DFT results

At the r2SCAN+rVV10 level, the (11-28) face of SrCaAu2As2 (space group P-6m2) shows an ionization potential (IP) of 3.80 eV.
At the DFT (r2SCAN) level, the (01-15) surface of SrAlC2 (space group R-3m) shows an ionization potential (IP) of 3.32 eV.